Computed values

LAK predicts that CsKCr<sub>4</sub>As<sub>4</sub> (C2/m) (remark: doubtful: it includes the strain energy of another functional's geometry) has a formation energy of 0.0 eV per atom.
GGA-PBEsol predicts that CdFe<sub>4</sub>P<sub>4</sub>S (I4/mmm) has a formation energy of 0.1 eV per atom.
RPBE gives HfZrAlN<sub>3</sub> (P3m1) a formation energy of -1.3 eV per atom.
MACE-MPA-0 (machine-learned potential) gives calcium hexaboride (Pm-3m) a formation energy of -0.4 eV per atom. Experiment gives it a formation enthalpy of -28.6 kcal/mol (298 K).
SevenNet-l3i5 (machine-learned potential) predicts that ScLa<sub>2</sub>AlO<sub>6</sub> (R3) has a formation energy of -3.2 eV per atom.
WC predicts that Cs<sub>2</sub>Rb<sub>2</sub>NCl (Pm) (remark: doubtful: it includes the strain energy of another functional's geometry) has a formation energy of -0.3 eV per atom.
GGA-PBEsol predicts that NiSn<sub>4</sub> (Ccce) has a formation energy of -0.2 eV per atom.
LAK predicts that Rb<sub>3</sub>PtO<sub>2</sub> (P4<sub>2</sub>/mnm) (remark: doubtful: it includes the strain energy of another functional's geometry) has a formation energy of -1.2 eV per atom.
PET-OMat-S (machine-learned potential) predicts that Cs2GeCl3I3 (R3m) has a formation energy of -1.2 eV per atom.
TPSS gives Au<sub>2</sub>HgSnSe<sub>4</sub> (I-42m) (remark: doubtful: it includes the strain energy of another functional's geometry) a formation energy of -0.1 eV per atom.
GGA-PBE predicts that Hf<sub>2</sub>Zr<sub>2</sub>CN<sub>2</sub> (R3m) (remark: doubtful: it includes the strain energy of another functional's geometry) has a formation energy of -1.3 eV per atom.
rSCAN predicts that ZrMo<sub>3</sub>Fe<sub>3</sub>Ge<sub>6</sub> (Cmm2) (remark: not the ground state; doubtful: it includes the strain energy of another functional's geometry) has a formation energy of -0.2 eV per atom.